First-principles data

Calculations on Na3TbHfO5 (space group C2/c) with DFT-r2SCAN (remark: 4f levels left out) yield a calculated direct gap E$_{g}$^dir of 4.97 eV.

Calculations on Ho2CrO2S4 (space group P21/m) with r2SCAN+rVV10 yield a density of 5.38 g/cm³ and a formation energy with respect to competing phases of 62 meV atom⁻¹.

Calculations on Ba$_{2}$Se$_{5}$V$_{2}$ (space group P$\bar{1}$, triclinic) with DFT-r2SCAN yield a mean atomic volume of 28 Å³/atom.

With DFT-PBEsol, we obtain for the (312) surface of MoCrRu4ZnAl (space group P4/mmm) a surface energy per unit area of 2.9 J m⁻².

With r2SCAN+rVV10, we obtain for Au$_{5}$MoP$_{4}$ (space group P2$_{1}$/m, monoclinic) (NM calculation) a density of 10.82 g/cm³, an energy of cohesion of 4.10 eV per atom and a density of states at the Fermi energy of 0.216 per eV per atom.

With r2SCAN+rVV10, we obtain for orthorhombic ErZrSbO5 (space group Pbcn, orthorhombic) (non-spin-polarized) a density of 7.06 g/cm³.

With DFT-HSE06, we obtain for BaMgO$_{2}$ (space group P3$_{1}$21, trigonal) a calculated direct gap E$_{g}$^dir of 4.82 eV.

With DFT-r2SCAN, we obtain for As$_{2}$BeMn$_{6}$Nb$_{6}$Si$_{3}$ (space group P$\bar{6}$, hexagonal) a mean atomic volume of 15 Å³/atom.

With r2SCAN+U, we obtain for spinel CdCr$_{2}$O$_{4}$ a largest site-resolved magnetic moment of 2.50 μB, a μ$_{0M}$ of 0.87 T and a magnetic energy difference ΔE = E$_{other}$ − E$_{FM}$ (lowest-energy other order) of 2 meV per magnetic atom.

With DFT-r2SCAN, we obtain for BaMnN$_{3}$Ta (space group Pnma, orthorhombic) an enthalpy of formation of -1.1 eV per atom.

With r2SCAN+rVV10, we obtain for TiWS4 (space group P3m1) (no spin) a mean atomic volume of 19 Å³/atom.

Calculations on Ag$_{4}$Ca$_{3}$Si$_{3}$ (space group Cmcm, orthorhombic) with DFT-r2SCAN yield a density of 5.22 g/cm³, a formation energy with respect to competing phases of 33 meV atom⁻¹, an energy of cohesion of 3.54 eV per atom and a density of states at the Fermi energy of 0.28 per eV per atom.